r2SCAN meta-GGA run on CGe2Pb in #187 finished: density of states within about 0.2 eV of the Fermi level = 0.094 states/eV per atom
DFT-LDA run on CoMn2Pd in #123 finished: density of states within about 0.2 eV of the Fermi level = 0.536 states/eV per atom, mean Fermi velocity = 3.444 10⁵ m/s, spin polarisation near the Fermi level = 44.20 %, largest spin moment on one atom = 3.366 μB
DFT (PBEsol) run on PtTe in #166, -2% isotropic strain within the (0001) plane finished: density of states within about 0.2 eV of the Fermi level = 0.483 states/eV per atom, mean Fermi velocity = 8.098 10⁵ m/s
r2SCAN+rVV10 run on α-OSn, -2.25% isotropic strain within the (001) plane finished: density of states within about 0.2 eV of the Fermi level = 0.061 states/eV per atom, energy relative to the unstrained cell = 11.39 meV/atom, mean in-plane stress, positive in tension = -4.788 GPa
optB86b-vdW run on C2HfZr in #166, lattice parameters set to ZrTaC2 values finished: density of states within about 0.2 eV of the Fermi level = 0.144 states/eV per atom
DFT (PBE) run on CrNbSe4 in #65 finished: density of states within about 0.2 eV of the Fermi level = 0.523 states/eV per atom, spin polarisation near the Fermi level = 34.91 %, largest spin moment on one atom = 2.552 μB
DFT (PBE) run on HgLi2Pb in #194 (remark: doubtful) finished: density of states within about 0.2 eV of the Fermi level = 0.167 states/eV per atom
PW91 run on GeRh in #221 finished: density of states within about 0.2 eV of the Fermi level = 1.197 states/eV per atom, mean Fermi velocity = 3.341 10⁵ m/s
r2SCAN meta-GGA run on MoTa in #166, biaxially strained by +4.5% in the (0001) plane, cell otherwise fixed finished: density of states within about 0.2 eV of the Fermi level = 0.884 states/eV per atom, energy relative to the unstrained cell = 95.00 meV/atom, mean in-plane stress, positive in tension = 18.87 GPa
DFT (PBEsol) run on P4Sb2Zn3 in #215 (remark: doubtful) finished: density of states within about 0.2 eV of the Fermi level = 0.202 states/eV per atom
DFT-LDA run on HfN5Ti4 in #12 finished: density of states within about 0.2 eV of the Fermi level = 0.402 states/eV per atom
DFT (PBEsol) run on Ag in Fm-3m, +1% uniaxial strain along [001] finished: density of states within about 0.2 eV of the Fermi level = 0.262 states/eV per atom, mean Fermi velocity = 14.21 10⁵ m/s, energy relative to the unstrained cell = -0.098 meV/atom, uniaxial stress, positive in tension = 0.279 GPa
DFT (PBE) run on RhRu2 in #63, -2% isotropic strain within the (100) plane finished: density of states within about 0.2 eV of the Fermi level = 0.805 states/eV per atom
DFT (PBE) run on WHfS2Se2 in P-6m2, on the lattice of WMoS2Se2 finished: density of states within about 0.2 eV of the Fermi level = 0.321 states/eV per atom
r2SCAN+rVV10 run on Ge3Si2Sn in #156, +2% isotropic strain within the (0001) plane finished: density of states within about 0.2 eV of the Fermi level = 0.024 states/eV per atom
r2SCAN meta-GGA run on Mo2PdPt3 in #25, -1% isotropic strain within the (001) plane finished: density of states within about 0.2 eV of the Fermi level = 0.574 states/eV per atom